Simulation summary

Compound  Space group  Functional  Volume [Å³ per atom]
GaAlNP  Pmc21  MACE-MPA-0 (machine-learned potential)  15.4